First-principles data

amorphous In-Zn oxide (In:Zn = 1:3), O atom (bonded to 4 Zn; 2.98 Å from the defect) at an O vacancy (charge +2; the missing O was bonded to 1 In and 4 Zn; nearest metals Zn at 2.0 Å, Zn at 2.0 Å, In at 2.3 Å, Zn at 2.8 Å and Zn at 2.9 Å) by r2SCAN (remark: not checked against measurements; a learned potential made the glass; without the cell's charged background, about 0.2 eV higher per unit of positive charge; with the core hole its sign may differ) -> initial-state ΔBE(O 1s) vs. the O mean in the defect-free film 0.36 eV, ΔE$_{B}$(O 1s, initial state) with respect to the same site in the defect-free cell -0.04 eV
PF2O adsorbed on Rh(111) by rev-vdW-DF2 -> smallest bond length between O of the adsorbate and Rh of the surface 2.13 Å, smallest bond length between P of the adsorbate and Rh of the surface 2.20 Å, internal O-P bond length of the adsorbate 1.54 Å, internal P-F bond length of the adsorbate 1.58 Å
a-Ga$_{2}$O$_{3}$, Ga atom (bonded to 4 O; 2.87 Å from the defect) at interstitial H (charge -1; as H on metal; nearest metals Ga at 1.6 Å, Ga at 2.4 Å, Ga at 2.6 Å, Ga at 2.9 Å and Ga at 2.9 Å) by LAK on r2SCAN geometries (remark: such values missed their lab check; a learned potential made the glass; the structure isn't a minimum in HSE06; usually not the lowest form at this charge) -> C_Q(⁷¹Ga) 17.6 MHz
amorphous TiO2, one He atom, at one cell's lowest site, centred 2.35 Å from the nearest atom of the undisturbed glass, closest contact He to O 2.41 Å, at rest by r2SCAN+rVV10 (remark: a learned potential made the glass) -> largest harmonic wavenumber of the guest species with the host immobilized 380 cm^-1, ω$_{harm}$ of the guest (2nd highest mode, fixed host) 230 cm^-1, 3rd largest harmonic wavenumber of the guest species with the host immobilized 180 cm^-1
quartz (silicon dioxide) (space group P3$_{2}$21), O self-interstitial next to Si-site Ge, charge +1, spin 1/2, about C1 symmetry, nucleus: O with 1 O at 1.31 Å and 1 Ge at 1.93 Å, part of the defect and with the most spin by r2SCAN on HSE06 geometries (remark: the sign means little, as η is near 1) -> electric quadrupole interaction constant eQV_zz/h of O-17 -13.7 MHz
gas-phase reaction Ta(NtBu)(NMe2)3 + H2 → Ta(NtBu)H(NMe2)2 + HNMe2 by CCSD(T)//PBE0-D3(BJ) (remark: not checked against measurements) -> enthalpy change of the reaction at 298 K 87.2 kJ/mol
star-C4 adsorbed on Ru(10-15), star-C4: three bare carbon atoms around a fourth by optB88-vdW//rev-vdW-DF2 (remark: the same calculation in rev-vdW-DF2 missed its lab check) -> formation energy referenced to gas-phase CH$_{4}$ and H$_{2}$ 6.28 eV
amorphous Si$_{2}$N$_{2}$O with surface coverages of 1.7 nm⁻² for NH$_{2}$, 3.4 nm⁻² for OH and 3.4 nm⁻² for NH, reaction O-H* + MoCl5 → O-MoCl4* + HCl, slab cell with a surface area of 1.18 nm² by rev-vdW-DF2//r2SCAN+rVV10 (remark: r2SCAN+rVV10 missed its lab check on barriers; includes a surface proton's move; its edge-sharing tetrahedra may be unusually reactive; one patch of a glass that a learned potential made; the products lie above the transition state; the saddle may be that of another motion; the slab has a lower form) -> activation barrier from the adsorbed state 0.54 eV
the gas-phase dissociative ionization e⁻ + pyrrolidine → NC4H8 + H⁺ + 2 e⁻ by r2SCAN-D4//ωB97X-D3(BJ) -> thermochemical threshold at 0 K 17.18 eV
aqueous [Cu(H3SiO4)2(H2O)3], square pyramidal, doublet, ligand bound by 2 O, protonated at O ×6; ligand, in any protonation state: silicate by B3LYP-D4/C-PCM with 12 explicit outer waters -> mean coordination bond length ⟨Cu–O_lig⟩ 1.907 Å, average Cu–OH₂ bond length 2.231 Å, count of donated hydrogen bonds to outer-sphere water 9, number of H-bonds accepted from outer-shell waters 7
gas-phase reaction GaEt3(OH2) → GaEt3 + H2O by a collision-limit estimate on CCSD(T)//PBE0-D3(BJ) (remark: not checked against measurements) -> upper-limit estimate of log10(k$_{∞}$ / s⁻¹) at T = 200 °C 12.7
orthorhombic tritantalum pentanitride (space group Cmcm), N-site B, 4c Wyckoff site, 4 Ta neighbors, mean distance 2.14 Å by r2SCAN -> nearest-neighbour B–N distance, charge state 0 1.44 Å, B dopant offset from the lattice site at q = 0 2.19 Å, nearest-neighbour B–Ta distance, charge state -2 2.08 Å, B dopant offset from the lattice site at q = -2 0.05 Å
Y-doped ferroelectric ZrO$_{2}$ (Pca21, 12.5% cation substitution, 3.12% of O sites vacant for charge compensation) with dopants filling adjacent (001) cation planes one after another, no external stress, supercell composition Zr$_{28}$Y$_{4}$O$_{62}$ by r2SCAN+rVV10 (remark: the polar phase is strongly distorted) -> average transverse effective charge Z*$_{T}$ of Y 4.01 e, average transverse effective charge Z*$_{T}$ of Zr 5.32 e, average transverse effective charge Z*$_{T}$ of O -2.66 e
the reaction CNH2* → NH2* + C* on Si-terminated ZrSi2(021) (axes c < a < b) by r2SCAN+rVV10//rev-vdW-DF2 (remark: not checked against measurements) -> reaction energy relative to isolated adsorbed species, without coadsorbate interactions -1.92 eV
gaseous GaMe3(NH3) by PBE0-D3(BJ) -> molecular dipole 4.29 D, HOMO level -6.73 eV, theoretical HOMO/LUMO gap, ΔE$_{H}$-L 5.96 eV, ZPVE 380.7 kJ/mol, standard entropy S° at 298 K 414 J/(mol K), strongest infrared absorption peak, harmonic wavenumber 1173 cm^-1
alpha-gallium(III) nitride, Ga-site Ti, charge 0, spin 1/2, about Cs symmetry, nucleus: N with 3 Ga at 1.94 Å and 1 Ti at 2.04 Å, 2.04 Å from the atom with the most spin by r2SCAN on HSE06 geometries -> ¹⁴N nuclear quadrupole coupling constant -1.47 MHz, Voronoi atomic spin population ρ 0.018 electrons